DFT results

| Crystal | Space group | Case | Functional | Result |
|---|---|---|---|---|
| Rh4Pt(101) slab | No. 87 | film thickness 9.7 Å | PET-OMat-S (machine-learned potential) | surface energy σ 2.28 J/m2 |
| KNa2BiBr6 | No. 146 | Zn_Na (site 2 of 2), on 1 of 6 sublattice sites | r²SCAN | total spin moment m_s of the cell 1 Bohr magnetons; largest single-site spin moment (m_max) 0.379 Bohr magnetons |
| MgTiIrPt(100) slab | No. 119 | film thickness 10.3 Å | GGA-PBEsol | surface energy σ 2.18 J/m2 |
| Ca2Pd3(110) slab | No. 64 | film thickness 7.0 Å | HSE | electronic density of states near the Fermi level (within about 0.2 eV) 0.273 states/eV per atom |